{"compound": "Ru(0001) with a quarter monolayer of atomic oxygen adsorbed at hcp hollows in a (2×2) arrangement", "system": "surface Ru atom (bonded to O and 9 Ru, and to I of the adsorbate; 1.1 Å below the adsorbate-free surface's top heavy atom; one of 4 alike) beside reacted SiI4 (split into ISi (on O and Ru) and 3 × I (on Ru)), coverage 0.99 × 10¹⁴ cm⁻²", "method": "r2SCAN ΔSCF on r2SCAN+rVV10 geometries", "remark": "its lab check passed, but had no case like this; other products may be lower", "Fermi-referenced Ru 3d5/2 XPS binding energy calibrated to a single measured peak [eV]": 280.02, "binding energy offset of the ruthenium 3d5/2 photoemission peak from the substrate's own peak [eV]": 0.03, "initial-state component of the Ru 3d5/2 binding energy shift with respect to the substrate line [eV]": 0.11, "final-state (screening) contribution to the Ru 3d5/2 binding energy shift from the substrate line [eV]": -0.08}
{"compound": "clean RuAl(110) surface", "system": "surface Ru atom (bonded to 6 Al and 4 Ru, and to 2 C and Ni of the adsorbate; 0.2 Å above the adsorbate-free surface's top heavy atom; one of 2 alike) beside intact adsorbed NiCp2, coverage 1.00 × 10¹⁴ cm⁻²", "method": "RPBE ΔSCF on r2SCAN+rVV10 geometries", "remark": "its lab check passed, but had no case like this; partly dissociated, with a bond stretched by over 18%; its calibration, in a metal, may not carry over", "Fermi-referenced Ru 3d5/2 XPS binding energy calibrated to a single measured peak [eV]": 279.07}